Crystal & Case & Theory & Remark & Core-level C 1s binding-energy shift (relative to C bonded to H, 2 C and Hf in gaseous Hf(MeCp)2Me(OMe), 1.42, 1.42 and 2.50 Å from its heavy neighbours) [eV] & Initial-state part of the C 1s shift (relative to C bonded to H, 2 C and Hf in gaseous Hf(MeCp)2Me(OMe), 1.42, 1.42 and 2.50 Å from its heavy neighbours) [eV] & Final-state (screening) part of the C 1s shift (relative to C bonded to H, 2 C and Hf in gaseous Hf(MeCp)2Me(OMe), 1.42, 1.42 and 2.50 Å from its heavy neighbours) [eV] \\
\hline
SiO$_2$(101) (α-cristobalite, single SiOH: 4.9 nm⁻²) & C atom (in C13H17Hf; bonded to H, 2 C and Hf; one of 8 alike) of the adsorbed product of the step O-H* + Hf(MeCp)2Me(OMe) → O-Hf(MeCp)2Me* + MeOH, areal coverage of 0.61 per square nanometer & r2SCAN ΔSCF on r2SCAN+rVV10 geometries & not checked against measurements; the product may have lower forms & 0.26 & 0.78 & -0.52 \\